## CsRbBi2O5 (space group P1)
AM05 results
remark: doubtful: the cell and its end members may not have kept one structure
energy of mixing ΔE_mix (reference states: Cs2Bi2O5 and Rb2Bi2O5, both in space group P1): 3.828 meV per atom